Simulation summary

Formula	Symmetry	Theory	Volume [Å³ per atom]
Na2CdSTe	P3m1	r2SCAN	26.4